Calculated properties

Calculations on the reaction [C2H3O2]* + Ru(dmpd)2 → dmpd* + [C2H3O2]Ru(dmpd) (Ru(dmpd)2 = bis(2,4-dimethylpentadienyl)ruthenium) at a full inhibitor layer of acetic acid (bound by AcOH + OH* → C2H3O2* + H2O; 3.4 per nm²), less one molecule per cell, on amorphous SiO2 with 4.1×10¹⁴ OH/cm² (10 Pa gas pressure, 1.45 nm² cell) with transition-state theory on r2SCAN+rVV10 (remark: not checked against measurements; a higher saddle may lie on the way; a lower path may exist; a spectator ligand has slipped on or left its metal; from a constrained structure, not a true saddle; one patch of a glass that a learned potential made; the slab has a lower form; with estimated vibrations) yield a log10 of the net rate per site in s⁻¹, ignoring competing reactions (150 °C) of -41.8, a log10 of the net rate per site in s⁻¹, ignoring competing reactions (250 °C) of -34.1 and a log10 of the net rate per site in s⁻¹, ignoring competing reactions (350 °C) of -28.9.